Q: What does HSE06-D3(BJ)//r²SCAN+rVV10 with a ωB97M-V cluster correction give for the etch step (*O)2SiF2 + HCl(g) + NH3(g) → (*O)SiClF2 + *OH + NH3(g) (HCl breaking the Si-O back bond, with NH3 as the proton's relay; once the site has reacted with 1 HF) on a-SiO₂ surface with OH coverage of 4.1 nm⁻² (central Si with r(Si–F) = 1.57, 1.58 Å and r(Si–O) = 1.60, 1.61 Å before reaction, scissile bond 1.61 Å, A_cell = 1.45 nm²) (remark: not checked against measurements; one patch of a glass that a learned potential made; one site of one small amorphous model; the surface is metastable, as it has a lower form)?
A: The overall reaction energy (isolated reactants to isolated products) is -0.05 eV.